Computed values

According to DFT (r2SCAN), an In atom (bonded to 5 O; to 6 O without the defect; 2.38 Å from the defect) at an O vacancy holding one H (charge -1; as H on metal; the missing O was bonded to 2 In and 1 Ga; nearest metals Ga at 1.8 Å, In at 2.0 Å, In at 2.4 Å, In at 3.4 Å and In at 3.5 Å) in amorphous In-Ga oxide (In:Ga = 2:1) (remark: such values missed their lab check, which had only other elements; a learned potential made the glass; it may ionize in a larger cell; metals trap two of the electrons, and in HSE06 such forms are almost never as stable as charge +1; includes a lasting rearrangement of the glass) has a quadrupole coupling C_Q of ¹¹⁵In of 345 MHz and a field-gradient asymmetry η of 0.66. At the LAK on r2SCAN geometries level, an In atom (neighbours O at 2.04, 2.07, 2.12, 2.28 and 2.45 Å; nearest metal In at 3.19 Å; 2.77 Å from the defect) at interstitial H (charge +1; as a hydroxyl; nearest metals Zn at 2.5 Å, Zn at 2.6 Å, In at 2.8 Å, In at 2.8 Å and In at 3.2 Å) in amorphous oxide with a metal composition of In:Ga:Zn = 2:1:2 (remark: such values missed their lab check, which had only other elements; a learned potential made the glass; includes a lasting rearrangement of the glass) shows a quadrupole coupling C_Q of ¹¹⁵In of -375 MHz and a field-gradient asymmetry η of 0.65. According to DFT (r2SCAN), an In atom (bonded to 5 O at 2.08 to 2.28 Å) in a-InGaO (In:Ga = 3:1) (defect-free, melt-quenched sample 5) (remark: such values missed their lab check, which had only other elements; a learned potential made the glass) has a quadrupole coupling C_Q of ¹¹⁵In of 141 MHz and a field-gradient asymmetry η of 0.22. At the DFT (r2SCAN) level, an In atom (bonded to 6 O at 2.05 to 2.53 Å) in amorphous oxide with a metal composition of In:Ga:Zn = 2:1:1 (defect-free, melt-quenched sample 8) (remark: such values missed their lab check, which had only other elements; a learned potential made the glass) shows a quadrupole coupling C_Q of ¹¹⁵In of 360 MHz and a field-gradient asymmetry η of 0.73. At the LAK on r2SCAN geometries level, an In atom (bonded to 4 O and 1 H; to 5 O without the defect; 1.84 Å from the defect) at interstitial H (charge -1; as H on metal; nearest metals Ga at 1.7 Å, In at 1.8 Å, Ga at 2.7 Å, In at 3.1 Å and Ga at 3.3 Å) in a-InGaO (In:Ga = 1:1) (remark: such values missed their lab check, which had only other elements; a learned potential made the glass; usually not the lowest form at this charge; includes a lasting rearrangement of the glass) shows a quadrupole coupling C_Q of ¹¹⁵In of -264 MHz. According to DFT (r2SCAN), an In atom (bonded to 6 O; to 5 O without the defect; 3.64 Å from the defect) at an O vacancy with one H 2.7 Å away (charge -1; as H on metal; the missing O was bonded to 3 In; the metals nearest to the vacant site are Ga at 1.6 Å, In at 2.1 Å, In at 2.1 Å, In at 2.2 Å and In at 3.9 Å) in amorphous oxide with a metal composition of In:Ga:Zn = 10:1:1 (remark: such values missed their lab check, which had only other elements; a learned potential made the glass; it may ionize in a larger cell; metals trap two of the electrons, and in HSE06 such forms are almost never as stable as charge +1) has a quadrupole coupling C_Q of ¹¹⁵In of -154 MHz and a field-gradient asymmetry η of 0.85. According to DFT (r2SCAN), an In atom (bonded to 5 O; 3.46 Å from the defect) at an O vacancy (charge 0; the missing O was bonded to 2 In and 1 Zn; nearest metals In at 1.8 Å, Zn at 2.0 Å, In at 2.1 Å, In at 3.5 Å and Ga at 3.5 Å) in amorphous oxide with a metal composition of In:Ga:Zn = 4:2:3 (remark: such values missed their lab check, which had only other elements; a learned potential made the glass) has a quadrupole coupling C_Q of ¹¹⁵In of 262 MHz and a field-gradient asymmetry η of 0.71. At the DFT (r2SCAN) level, an In atom (bonded to 6 O; 3.90 Å from the defect) at interstitial H (charge -1; as a hydroxyl; nearest metals Ga at 2.4 Å, Zn at 2.5 Å, In at 2.6 Å, In at 2.8 Å and In at 2.9 Å) in amorphous oxide with a metal composition of In:Ga:Zn = 3:1:1 (remark: such values missed their lab check, which had only other elements; a learned potential made the glass; it may ionize in a larger cell; metals trap two of the electrons, and in HSE06 such forms are almost never as stable as charge +1; includes a lasting rearrangement of the glass) shows a quadrupole coupling C_Q of ¹¹⁵In of 136 MHz and a field-gradient asymmetry η of 0.33. At the DFT (r2SCAN) level, an In atom (bonded to 5 O and 1 H; to 6 O without the defect; 2.27 Å from the defect) at an O vacancy holding one H (charge +1; as H on metal; the missing O was bonded to 4 In; nearest metals In at 1.9 Å, In at 2.4 Å, In at 2.4 Å, In at 2.8 Å and Zn at 3.5 Å) in a-InZnO (In:Zn = 2:1) (remark: such values missed their lab check, which had only other elements; a learned potential made the glass) shows a quadrupole coupling C_Q of ¹¹⁵In of 266 MHz and a field-gradient asymmetry η of 0.54. At the DFT (r2SCAN) level, an In atom (bonded to 6 O; 3.07 Å from the defect) at interstitial H (charge +1; as a hydroxyl; nearest metals Zn at 2.5 Å, In at 2.6 Å, In at 2.7 Å, In at 2.9 Å and In at 3.1 Å) in a-InZnO (In:Zn = 5:1) (remark: such values missed their lab check, which had only other elements; a learned potential made the glass) shows a quadrupole coupling C_Q of ¹¹⁵In of 150 MHz and a field-gradient asymmetry η of 0.70. At the LAK on r2SCAN geometries level, an In atom (bonded to 6 O; to 5 O without the defect; 2.95 Å from the defect) at interstitial H (charge -1; as a hydroxyl; nearest metals Zn at 2.4 Å, In at 2.6 Å, In at 2.7 Å, In at 3.0 Å and In at 3.3 Å) in amorphous oxide with a metal composition of In:Ga:Zn = 4:1:1 (remark: such values missed their lab check, which had only other elements; a learned potential made the glass; metals trap two of the electrons, and in HSE06 such forms are almost never as stable as charge +1; includes a lasting rearrangement of the glass) shows a quadrupole coupling C_Q of ¹¹⁵In of 279 MHz. According to DFT (r2SCAN), an In atom (bonded to 6 O; 3.60 Å from the defect) at an O vacancy holding one H (charge +1; as H on metal; the missing O was bonded to 4 In; nearest metals In at 1.9 Å, In at 2.2 Å, In at 2.2 Å, In at 2.7 Å and In at 3.4 Å) in a-In₂O₃ (remark: such values missed their lab check, which had only other elements; a learned potential made the glass) has a quadrupole coupling C_Q of ¹¹⁵In of 301 MHz and a field-gradient asymmetry η of 0.43. According to DFT (r2SCAN), an In atom (bonded to 5 O; to 6 O without the defect; 2.30 Å from the defect) at an O vacancy (charge +2; the missing O was bonded to 3 In and 1 Ga; nearest metals In at 2.3 Å, In at 2.3 Å, Ga at 2.5 Å, In at 2.9 Å and Ga at 3.6 Å) in a-InGaO (In:Ga = 1:2) (remark: such values missed their lab check, which had only other elements; a learned potential made the glass; includes a lasting rearrangement of the glass) has a quadrupole coupling C_Q of ¹¹⁵In of 387 MHz and a field-gradient asymmetry η of 0.21. According to LAK on r2SCAN geometries, an In atom (bonded to 5 O; 3.87 Å from the defect) at interstitial H (charge +1; as a hydroxyl; nearest metals Zn at 2.4 Å, In at 2.5 Å, Zn at 2.7 Å, In at 2.8 Å and Ga at 2.8 Å) in amorphous In-Ga-Zn oxide (In:Ga:Zn = 3:1:2) (remark: such values missed their lab check, which had only other elements; a learned potential made the glass) has a quadrupole coupling C_Q of ¹¹⁵In of -122 MHz. At the HSE06 on r2SCAN geometries level, an In atom (bonded to 5 O; 3.91 Å from the defect) at interstitial H (charge +1; as a hydroxyl; nearest metals Zn at 2.4 Å, Zn at 2.4 Å, Zn at 2.4 Å, Zn at 2.6 Å and In at 2.7 Å) in amorphous oxide with a metal composition of In:Ga:Zn = 1:1:4 (remark: such values missed their lab check, which had only other elements; a learned potential made the glass; includes a lasting rearrangement of the glass) shows a quadrupole coupling C_Q of ¹¹⁵In of -192 MHz. At the HSE06 on r2SCAN geometries level, an In atom (bonded to 5 O; 3.93 Å from the defect) at an O vacancy (charge 0; the missing O was bonded to 3 In and 1 Zn; nearest metals Zn at 1.9 Å, In at 1.9 Å, In at 2.1 Å, In at 2.3 Å and Ga at 3.3 Å) in amorphous oxide with a metal composition of In:Ga:Zn = 2:1:3 (remark: such values missed their lab check, which had only other elements; a learned potential made the glass) shows a quadrupole coupling C_Q of ¹¹⁵In of 261 MHz. According to DFT (r2SCAN), an In atom (bonded to 4 O; 2.84 Å from the defect) at an O vacancy holding one H (charge -1; as H on metal; the missing O was bonded to 3 In and 1 Zn; nearest metals Zn at 2.1 Å, In at 2.3 Å, In at 2.5 Å, In at 2.5 Å and In at 2.8 Å) in a-InGaZnO₄ (low density, 5.53 g/cc) (remark: such values missed their lab check, which had only other elements; a learned potential made the glass; it may ionize in a larger cell; metals trap two of the electrons, and in HSE06 such forms are almost never as stable as charge +1; the sign means little, as η is near 1) has a quadrupole coupling C_Q of ¹¹⁵In of 115 MHz and a field-gradient asymmetry η of 0.98. At the LAK on r2SCAN geometries level, an In atom (bonded to 5 O; to 6 O without the defect; 2.33 Å from the defect) at an O vacancy (charge +2; the missing O was bonded to 2 In and 2 Zn; nearest metals Zn at 2.3 Å, In at 2.3 Å, In at 2.3 Å, Zn at 2.8 Å and Zn at 3.2 Å) in amorphous oxide with a metal composition of In:Ga:Zn = 1:1:2 (remark: such values missed their lab check, which had only other elements; a learned potential made the glass) shows a quadrupole coupling C_Q of ¹¹⁵In of 245 MHz. According to LAK on r2SCAN geometries, an In atom (bonded to 6 O; 2.63 Å from the defect) at interstitial H (charge +1; as a hydroxyl; nearest metals Ga at 2.4 Å, In at 2.6 Å, Ga at 2.7 Å, Ga at 3.1 Å and Ga at 3.2 Å) in amorphous oxide with a metal composition of In:Ga:Zn = 3:2:1 (remark: such values missed their lab check, which had only other elements; a learned potential made the glass; includes a lasting rearrangement of the glass) has a quadrupole coupling C_Q of ¹¹⁵In of 120 MHz. According to HSE06 on r2SCAN geometries, an In atom (bonded to 6 O; 3.60 Å from the defect) at an O vacancy holding one H (charge -1; as H on metal; the missing O was bonded to 4 Zn; nearest metals Zn at 1.6 Å, Zn at 1.6 Å, Zn at 1.8 Å, Zn at 2.1 Å and Zn at 3.3 Å) in a-InZnO (In:Zn = 1:2) (remark: such values missed their lab check, which had only other elements; a learned potential made the glass; it may ionize in a larger cell; metals trap two of the electrons, and in HSE06 such forms are almost never as stable as charge +1) has a quadrupole coupling C_Q of ¹¹⁵In of -283 MHz. According to HSE06 on r2SCAN geometries, an In atom (with a share of the trapped electrons; neighbours O at 2.12, 2.13, 2.13 and 2.51 Å; nearest metal Ga at 2.53 Å; 3.01 Å from the defect) at interstitial H (charge -1; as a hydroxyl; nearest metals Ga at 2.2 Å, Ga at 2.4 Å, In at 2.7 Å, In at 3.0 Å and Ga at 3.2 Å) in a-InGaO (In:Ga = 1:5) (remark: such values missed their lab check, which had only other elements; a learned potential made the glass; metals trap two of the electrons, and in HSE06 such forms are almost never as stable as charge +1; includes a lasting rearrangement of the glass) has a quadrupole coupling C_Q of ¹¹⁵In of -307 MHz and a field-gradient asymmetry η of 0.23. At the DFT (r2SCAN) level, an In atom (with a share of the trapped electrons; neighbours O at 2.16, 2.24, 2.28, 2.31 and 2.34 Å; nearest metal In at 3.15 Å; 1.87 Å from the defect) at an O vacancy (charge 0; the missing O was bonded to 4 In; nearest metals In at 1.8 Å, In at 1.9 Å, In at 1.9 Å, In at 3.6 Å and In at 3.7 Å) in amorphous oxide with a metal composition of In:Ga:Zn = 5:1:3 (remark: such values missed their lab check, which had only other elements; a learned potential made the glass) shows a quadrupole coupling C_Q of ¹¹⁵In of 119 MHz and a field-gradient asymmetry η of 0.64. At the HSE06 on r2SCAN geometries level, an In atom (bonded to 5 O at 2.08 to 2.23 Å) in amorphous In-Zn oxide (In:Zn = 1:1) (defect-free, quenched sample 5) (remark: such values missed their lab check, which had only other elements; a learned potential made the glass; the sign means little, as η is near 1) shows a quadrupole coupling C_Q of ¹¹⁵In of 97 MHz. At the LAK on r2SCAN geometries level, an In atom (bonded to 6 O; 3.27 Å from the defect) at an O vacancy holding two H (charge +2; as one H on metal and a hydroxyl; the missing O was bonded to 1 In, 1 Ga and 2 Zn; nearest metals Zn at 1.9 Å, Zn at 2.0 Å, Ga at 2.2 Å, In at 2.4 Å and Ga at 3.5 Å) in amorphous In-Ga-Zn oxide (In:Ga:Zn = 1:4:1) (remark: such values missed their lab check, which had only other elements; a learned potential made the glass; the structure isn't a minimum in HSE06; the sign means little, as η is near 1) shows a quadrupole coupling C_Q of ¹¹⁵In of 238 MHz.